Calculated properties

CsAg2YCl6 [R3] was studied in r2SCAN+rVV10, where its splitting of the top two valence bands equals 0.00 eV. MgInF₅ [C2/c] was studied in r²SCAN, where its splitting of the top two valence bands equals 0.01 eV. Within r²SCAN, LaAg(SO₄)₂ [P-3m1] is found to have a splitting of the top two valence bands of 0.00 eV. SrP₂O₆ (strontium metaphosphate) [P-1] was studied in r²SCAN, where its splitting of the top two valence bands equals 0.04 eV. ordered Rb₀.₂₅K₀.₅Na₀.₂₅Br [Cmcm] was studied in r2SCAN+rVV10, where its splitting of the top two valence bands equals 0.00 eV. Within r²SCAN, LuCrO₄Cl [C2/m] is found to have a splitting of the top two valence bands of 0.34 eV. Within r2SCAN+rVV10, Ba₃V₂Se₈ [R-3m] is found to have a splitting of the top two valence bands of 0.16 eV. K4O(NO2)2 [Ccce] was studied in r²SCAN, where its splitting of the top two valence bands equals 0.00 eV. CsKLiH₃ [P2₁/m] was studied in r²SCAN, where its splitting of the top two valence bands equals 0.00 eV. KRh(SO₄)₂ [C2/m] was studied in r²SCAN, where its splitting of the top two valence bands equals 0.21 eV. chalcopyrite ZnSiSb₂ was studied in r2SCAN+rVV10, where its splitting of the top two valence bands equals 0.00 eV. Within r2SCAN+rVV10, Ca₂LaCuSe₄ [Cmcm] is found to have a splitting of the top two valence bands of 0.06 eV. Na₄P₂O₇ [P2₁2₁2₁] was studied in r²SCAN, where its splitting of the top two valence bands equals 0.00 eV. Within r2SCAN+rVV10, C₆H₄Cl₂N₂O₂ [P2₁/c] is found to have a splitting of the top two valence bands of 0.00 eV. Within r2SCAN+rVV10, NH₄Zn(NH₃)PO₄ [P2₁/c] is found to have a splitting of the top two valence bands of 0.00 eV. C₅H₁₀N₂O₂ [P2₁/c] was studied in r2SCAN+rVV10, where its splitting of the top two valence bands equals 0.00 eV. Within r²SCAN, K₄BaV₆O₁₈ [R3c] is found to have a splitting of the top two valence bands of 0.00 eV. ordered Ga₀.₇₅Al₀.₂₅P [P-43m] was studied in r²SCAN, where its splitting of the top two valence bands equals 0.00 eV. Within r²SCAN, BiNbO4 [C2] is found to have a splitting of the top two valence bands of 0.65 eV. Within r2SCAN+rVV10, C₆H₅ClN₂O [P2₁/c] is found to have a splitting of the top two valence bands of 0.00 eV. Within r2SCAN+rVV10, HgBeTe2 [P-4m2] is found to have a splitting of the top two valence bands of 0.00 eV. Within r2SCAN+rVV10, OsOF₄ (osmium oxide tetrafluoride) [P2₁/c] is found to have a splitting of the top two valence bands of 0.00 eV. Within r²SCAN, LuVO₄ (lutetium orthovanadate) [P4/nbm] is found to have a splitting of the top two valence bands of 0.00 eV. Na₃P (sodium phosphide) [P6₃cm] was studied in r²SCAN, where its splitting of the top two valence bands equals 0.00 eV. Within r²SCAN, Fr₃RbF₄ [Cmmm] is found to have a splitting of the top two valence bands of 0.00 eV. SrICl [P2₁/m] was studied in r2SCAN+rVV10, where its splitting of the top two valence bands equals 0.06 eV. KZnBP₂O₈ [C2/c] was studied in r²SCAN, where its splitting of the top two valence bands equals 0.00 eV. RbTiO(AsO4) [Pna21] was studied in r²SCAN, where its splitting of the top two valence bands equals 0.00 eV. Within r2SCAN+rVV10, C₁₄H₁₃N₃O [P2₁] is found to have a splitting of the top two valence bands of 0.13 eV. Within r2SCAN+rVV10, ordered RbGa₀.₅Al₀.₅Se₂ [Fddd] is found to have a splitting of the top two valence bands of 0.00 eV. SrTiN₂ [P4/nmm] was studied in r²SCAN, where its splitting of the top two valence bands equals 0.00 eV. Within r2SCAN+rVV10, BaCaZnSb2 [Cmc21] is found to have a splitting of the top two valence bands of 0.01 eV.